With r2SCAN meta-GGA, we obtain for FeMnPd2 (I4/mmm) (remark: not the ground state) a magnetic moment per atom of 2.04 μB per atom.
With rVV10, we obtain for Se3Ti2 (R-3m) (under uniaxial strain of +1% in the [11-20] direction) a density of electronic states g(E) within roughly 0.2 eV on either side of the Fermi level of 1.072 states/eV per atom, a strain energy per atom of 0.395 meV/atom and a stress along the uniaxial loading direction (positive for tension) of 0.817 GPa.
With rVV10, we obtain for BaSe4SrTl4 (P2/m) a volume per atom of 33.6 A^3/atom.
With r2SCAN meta-GGA, we obtain for Li2SeTa2Te3 (P3m1) (under 4 GPa pressure) a calculated direct band gap of 0.990 eV.